{"compound": "NbWSn₂S₈", "space_group": "Cm, #8", "system": "isolated sheet, layer number N = 1", "method": "DFT (LDA)", "calculated E_g [eV]": 0.00}